## NiAl4 (space group I4/mmm), (110) surface, 7.8 Å film
EAM (force field) results
E_surf: 1.24 J m-2

## Ba1 Sb2 Zn2 (space group P4/nmm), (100) face, thickness t = 5.0 Å
r²SCAN+SOC results
remark: doubtful
DOS within ~0.2 eV of EF: 0.368 states/eV per atom

## As2 Ga1 In7 P6 (space group P3m1), indium-site tin (Sn_In) (site 7 of 7), substitution level 1/21
r2SCAN results
lattice parameter along the a axis: 4.178 Å
c lattice constant: 27.36 Å
average bond length at the dopant site (4 nearest neighbors): 2.573 Å
ΔV/V (per-atom volumes): 0.492 %

## Ca1 Ge2 Pt1 Si1 (space group I4mm), calcium-site lanthanum (La_Ca), 10% La doping
r2SCAN results
average bond length at the dopant site (18 nearest neighbors): 3.378 Å
ΔV/V (per-atom volumes): 0.284 %